Simulation summary

LDA gives GaInLu₂N₅Sc (Imm2, orthorhombic) (remark: doubtful: it includes the strain energy of another functional's geometry) an excess enthalpy over a mechanical mixture of Imm2 Sc₃InGaN₅ and Imm2 Lu₃InGaN₅ of 7.229 meV/atom.